DFT results

We ran HSE06 ΔSCF on r2SCAN geometries on Ti on Y's site in cubic Y2O3 (Ia-3) (charge +1, on the Y site with 6 O at 2.28 Å, atom: Y with 6 O at 2.24 to 2.37 Å, 3.5 Å from the defect) (remark: such values missed their lab check, which had only other elements) and found that its Y 3d XPS chemical shift vs. the equivalent site in the defect-free crystal is 0.39 eV and its Y 3d XPS chemical shift vs. the mean of all yttrium sites in the defect-free crystal is 0.36 eV.